{"compound": "wz-ZnO with a cation-site Cd concentration of 25%", "system": "(0001) monodomain film, in-plane biaxial strain +3%, a single quasi-random Zn36Cd12O48 configuration", "method": "DFT (LDA)", "remark": "the same calculation in r2SCAN+rVV10 missed its lab check; the gap is narrow, which makes responses unsure", "piezoelectric constant d33,f of a clamped film (along its normal) [pm/V]": 13.83}
{"compound": "interstitial C near the interface of SiO2 on 4H-SiC(11-20)", "system": "2.2 Å into the amorphous SiO2 from interface 1, bonded to 1 O + 1 Si at charge +2, bonded to 1 O + 2 Si at charge -2", "method": "DFT-HSE06", "remark": "one site in one model; includes a wider rearrangement of the stack; this method missed its lab check", "effective correlation energy U (charge 0) [eV]": 3.22}
{"compound": "methylated a-SiO2 slab modeling SiOCH, bearing 2.8 Si-CH3 groups and 1.4 OH groups per nm²", "system": "HCOOH adsorbed, A = 1.45 nm², P = 10 Pa", "method": "transition-state theory on ωB97M-V//r²SCAN+rVV10", "remark": "not checked against measurements; one patch of a glass that a learned potential made; the slab may have a lower form", "log10 of the equilibrium fractional coverage by the intact molecule, ignoring reactions (250 °C)": -5.7}
{"compound": "the gas-phase silylation NbF5 + SiH2Cl2 → Nb(SiHCl2)F4 + HF", "method": "ωB97X-D3(BJ)", "reaction entropy at 298 K and 1 bar [J/(mol K)]": 0.0, "zero-point contribution to the reaction enthalpy [kJ/mol]": -2.0}
{"compound": "Ge", "system": "vacancy–vacancy complex (Vac_Ge–Vac_Ge), at the measured lattice, charge -1, spin 1/2, about Cs symmetry, nucleus: Ge with 4 Ge at 2.45 to 2.50 Å, 4.48 Å from the atom with the most spin, mean of 2 alike", "method": "DD-PBE0 on HSE06 geometries", "remark": "this charge is never the stable one; may be spin-contaminated; the isotropic part lacks core polarization", "isotropic ⁷³Ge hyperfine coupling a [MHz]": -4.45, "axial ⁷³Ge hyperfine coupling b (A∥ = a + 2b) [MHz]": -0.69}
{"compound": "gas-phase electron-impact dissociative ionization e + InOI → InI⁺ + O + 2e", "method": "B2GP-PLYP-D3(BJ)//ωB97X-D3(BJ)", "remark": "not checked against measurements", "thermochemical threshold energy at 0 K [eV]": 11.11}
{"compound": "single BN sheet placed on a single polar sheet of CuBiP2Se6", "system": "√7×√7 on 1×1, 19° twist, polar layer lattice-matched by strain, its polarization P directed toward BN, contact at its Cu-side surface", "method": "rev-vdW-DF2", "remark": "not checked against measurements", "valence band maximum relative to the vacuum above [eV]": -5.558, "conduction band minimum relative to the vacuum above [eV]": -4.395}
{"compound": "monoclinic ZrO2(-111), hydroxylated (4.5 bridging OH per nm²)", "system": "reaction C3H9Si* + H2O → C3H10OSi + H* at a full inhibitor layer of (dimethylamino)trimethylsilane (bound by SiMe3(NMe2) + H* → SiC3H9* + C2H7N; 3.0 per nm²), A = 1.33 nm², P = 10 Pa", "method": "transition-state theory on optB88-vdW//r²SCAN+rVV10", "remark": "r2SCAN+rVV10 missed its lab check on layers' densities and losses; a lower path may exist; with estimated vibrations", "log10 of the rate constant of the reaction from the adsorbed state in s⁻¹ (250 °C)": 0.6}
{"compound": "C guest atom in an interstitial hole of the asymmetric 64° (8 -9 1 12)/(3 2 -5 -18) grain boundary of A3 (hcp) Ru", "system": "MLFF-screened site, rank 21 out of 106 counting from the most stable, areal solute concentration 0.8 atoms/nm²", "method": "PBEsol + Landauer transport", "remark": "the same calculation in r2SCAN missed its lab check on pure metals' clean boundaries", "specific resistance added to the clean boundary's [fΩ m²]": -0.001, "specific resistance [fΩ m²]": 0.690, "mean electron reflection probability (incident from the (8 -9 1 12) grain) [%]": 53.3, "mean electron reflection probability (incident from the (3 2 -5 -18) grain) [%]": 55.2, "Landauer conductance per area [×10¹⁵ S/m²]": 0.7858}
{"compound": "bare (010) surface of NiSi (space group Pnma, b < a and b < c)", "system": "C atom (bonded to H and 2 C, and to Ni of the surface) of intact adsorbed hexafluoroacetylacetone (enol), θ = 0.89 nm⁻²", "method": "RPBE ΔSCF on r²SCAN+rVV10 geometries", "remark": "its lab check passed, but had no case like this; the thin slab distorts; the surface is metastable, as it has a lower form", "core-level C 1s binding energy (from the Fermi level, calibrated to one measured line) [eV]": 284.67}
{"compound": "deposition of IrAl(s) from IrF6(g) and 4 Al(CH3)3(g), releasing 3 Al(CH3)F2(g) and 9 CH3(g)", "method": "optB88-vdW//rev-vdW-DF2", "remark": "this method missed its lab check, putting depositions too far uphill", "electronic reaction energy [eV]": -0.11, "reaction free energy with each gas at 1 bar (200 °C) [eV]": -5.53, "reaction free energy with each gas at 1 bar (300 °C) [eV]": -6.50, "reaction free energy with each gas at 1 bar (400 °C) [eV]": -7.45}
{"compound": "MgO", "space_group": "Fm-3m", "system": "F on O's site next to interstitial H, charge 0, atom: Mg with 1 F at 1.89 Å and 5 O at 2.00 to 2.15 Å, 1.9 Å from the defect", "method": "DFT-r2SCAN", "Bader charge of Mg (ground state) [e]": 1.67, "change in the Bader charge of Mg (from the perfect crystal) [e]": 0.00}
{"compound": "F occupying the oxygen site in amorphous 4:2:3 In-Ga-Zn oxide", "system": "O site whose first shell was In at 2.09, 2.19, 2.24 and 2.28 Å, electron chemical potential at the CBM, atomic chemical potentials set by ½F2 and ½O2", "method": "HISS", "remark": "a learned potential made the glass; not checked against measurements; one site in one model", "formation energy (charge +1) [eV]": -1.25, "formation energy (charge -1) [eV]": -0.59}
{"compound": "O3(ads) on a-Al2O3, OH site density 7.2 /nm²", "system": "molecular adsorbate, areal density 0.90 nm⁻²", "method": "r²SCAN+rVV10", "remark": "not checked against measurements; one small patch, and a learned potential made the glass; the surface is metastable, as it has a lower form", "adsorption energy (negative if bound) [eV]": -0.63}
{"compound": "pair of neutral Sr and Ta atoms in vacuum", "system": "in the lowest electronic state located", "method": "scalar-relativistic r²SCAN", "highest occupied orbital energy (1.4 Å apart) [eV]": -2.96, "highest occupied orbital energy (1.5 Å apart) [eV]": -2.84, "highest occupied orbital energy (1.6 Å apart) [eV]": -2.74, "highest occupied orbital energy (1.8 Å apart) [eV]": -3.08, "highest occupied orbital energy (2 Å apart) [eV]": -3.40, "highest occupied orbital energy (2.2 Å apart) [eV]": -3.15}
{"compound": "amorphous Si3N4 with 4.3 NH2 and 4.3 NH per nm²", "system": "reaction [C5HF6O2]* + HfCp(NMe2)3 → NMe2* + [C5HF6O2]Hf(C5H5)(NMe2)2 (HfCp(NMe2)3 = (cyclopentadienyl)tris(dimethylamido)hafnium) at a full inhibitor layer of hexafluoroacetylacetone (enol) (bound by Hhfac + NH2* → C5HO2F6* + NH3; 1.7 per nm²), less one molecule per cell,, 1.16 nm² cell, gas at 10 Pa", "method": "transition-state theory on HSE06-D3(BJ)//r²SCAN+rVV10", "remark": "not checked against measurements; a higher saddle may lie on the way; from a constrained structure, not a true saddle; its edge-sharing tetrahedra may be unusually reactive; one patch of a glass that a learned potential made; other bonds change too; the slab has a lower form; with estimated vibrations", "log10 of the net rate per site in s⁻¹, ignoring competing reactions (150 °C)": -19.6, "log10 of the net rate per site in s⁻¹, ignoring competing reactions (250 °C)": -16.7, "log10 of the net rate per site in s⁻¹, ignoring competing reactions (350 °C)": -14.7}